Mg5ZnO6 in C2/m, -3% equibiaxial strain in (001), other strain components zero; WC; calculated smallest direct gap 4.048 eV
TaSbMo2O11 in R3m; DFT-HSE06; calculated band gap 4.39 eV
ordered Ge0.25Si0.75 in C2; DFT-PBE; volume 22.5 Å³/atom
Hf3CN2 in P2/m; DFT-PBE; density of states within about 0.4 eV of the Fermi level 0.252 states/eV per atom
TaW4CN4 in P-6m2, biaxial ε∥ = +1%, (0001) plane; LDA (VWN) (remark: doubtful: the k-mesh, or the interpolation on it, may be too coarse); density of states within about 0.2 eV of the Fermi level 0.395 states/eV per atom
SrCo2 in Fd-3m; PET-OMat-S (machine-learned potential); shear modulus (Hill average) 16.31 GPa; Young's modulus (Hill average) 45.29 GPa; elastic constant C11 86.89 GPa; elastic constant C12 58.26 GPa; elastic constant C44 17.79 GPa; Poisson's ratio (Hill average) 0.389
CrNbCN in R3m; DFT-PBE; lattice constant a 3.089 Å; lattice constant c 14.60 Å; density 7.058 g/cm³; mean distance to the nearest neighbour 2.102 Å; shortest distance from Cr to its first shell of neighbours 2.019 Å; longest distance from Cr to its first shell of neighbours 2.241 Å
Zr2S2SeTe in P3m1; PET-OMat-S (machine-learned potential) (remark: doubtful: it includes the strain energy of another functional's geometry); formation energy -1.32 eV/atom